GePd3Pt3Si2 (P-6); MS2 (remark: doubtful: it includes the strain energy of another functional's geometry); energy of mixing from PtPdSi and PtPdGe in the P-62m structure -14.44 meV/atom
Ge2Pd3Pt3Si (P-6); GGA-PBE (remark: doubtful: it includes the strain energy of another functional's geometry); energy of mixing from PtPdSi and PtPdGe in the P-62m structure 6.532 meV/atom